Computed values

According to r2SCAN+rVV10, indium substituting for germanium (In(Ge)) (site 1 of 2) in LaGe2TaO8 [I-4, No. 82] (on 1 of 4 sublattice sites) has a net spin moment of the cell of 1 μB and a largest spin moment on one atom of 0.576 μB.
At the GGA-PBEsol level, a neutral scandium-on-zirconium antisite defect (Sc(Zr)) in SnZrScC [P-6m2, No. 187] (relative to the pure elements, supercell of 32 atoms) shows a formation energy of 0.31 eV.
At the LAK level, SnNiPt3Pd3 [Amm2, No. 38] (remark: doubtful: the average over energy may be far from the value at the Fermi level itself, and can even change the other way) shows a density of states within about 0.4 eV of the Fermi level of 1.188 states/eV per atom.
According to MVS, an AlScGe(010) slab [Cmcm, No. 63] (4.9 Å slab) has a density of states within about 0.2 eV of the Fermi level of 0.264 states/eV per atom.